DFT results

HSE06 gives C on O's site in monoclinic ZrO2 [P21/c] (charge -1, spin 1/2, on the O site with 4 Zr at a mean 2.21 Å, about C1 symmetry, nucleus: Zr with 6 O at 2.05 to 2.31 Å and 1 C at 2.28 Å, 2.28 Å from the atom with the most spin) (remark: this charge is never the stable one; the isotropic part is numerically unsure by about 3 MHz; the isotropic part lacks core polarization) a ⁹¹Zr isotropic hyperfine coupling constant of -86.5 MHz.
DD-PBE0 on HSE06 geometries predicts that a silicon-for-hafnium substitution (Si_Hf) in ordered Hf0.5Zr0.5O2 [Pc] (polar orthorhombic phase, Hf and Zr in alternate (001) planes, charge -1, spin 1/2, about C1 symmetry, nucleus: Zr with 7 O at 2.09 to 2.29 Å, 3.34 Å from the atom with the most spin) (remark: the isotropic part is numerically unsure by about 3 MHz; the isotropic part lacks core polarization) has a ⁹¹Zr isotropic hyperfine coupling constant of -6.57 MHz.